rev-vdW-DF2 run on the reaction TiF* → Ti* + F* on N/Ti-terminated TiN(100) finished: stretched Ti-F bond length in the TS geometry (bond breaking) = 4.01 Å, magnitude of the TS imaginary frequency with the slab atoms held fixed = 79 cm^-1, Bader charge on the adsorbate in the transition state (net) = -0.09 e, zero-point energy correction to the forward activation energy = -0.02 eV